## Rh(C2H4)2(acac) adsorbed on Rh(211) precovered with 5.6 CH3 per nm², 1.78 nm² cell, acac: acetylacetonate
optB88-vdW//rev-vdW-DF2 results
remark: the same calculation in rev-vdW-DF2 missed its lab check on clean surfaces; it binds differently on the clean surface
ΔE_ads relative to the clean surface (positive = weaker adsorption): 1.70 eV

## amorphous InGaZnO_x (In/Ga/Zn molar ratio 1/3/2), Zn atom (bonded to 4 O at 1.93 to 2.03 Å), no defects, quench #8
r2SCAN results
remark: such values missed their lab check; a learned potential made the glass
nuclear quadrupole coupling constant C_Q of ⁶⁷Zn: 14.4 MHz
EFG tensor asymmetry: 0.46